DFT results

When an isolated slab with 6 metal-atom layers built from bulk P42/nmc Hf0.5Zr0.5O2 in the (101) orientation (indexed on a 3.6 × 3.6 × 5.2 Å cell, Hf and Zr in alternate planes, with 2 H2O taken up on each face, doped with 2 Y for Hf and 1 O vacancy per 45 Å² cell, dopants in the outermost cation layer at the face with the higher vacuum level before doping) is calculated with r2SCAN+rVV10 (remark: not checked against measurements), the average effective coordination number (ECN) of yttrium atoms is 6.8, the average Y bond length is 2.303 Å, the average net Bader charge per Y atom is 2.26 e, the min. Y–Y pair distance is 3.56 Å, the closest Y-to-O-vacancy distance is 2.03 Å and the mean bond-vector change far from the dopant atoms is 0.01 Å.

We ran r2SCAN+rVV10 on a free-standing (101) film of 6 cation layers cut from anatase (I41/amd) TiO2 (2×1 cell, bare, doped with 1 Y for Ti and 1 interstitial H per 39 Å² cell, dopants in the second cation layer) (remark: not checked against measurements) and found that its average effective coordination number (ECN) of yttrium atoms is 5.8, its average Y bond length is 2.171 Å, its average net Bader charge per Y atom is 2.25 e, its shortest Y–H distance is 2.73 Å and its mean bond-vector change far from the dopant atoms is 0.01 Å.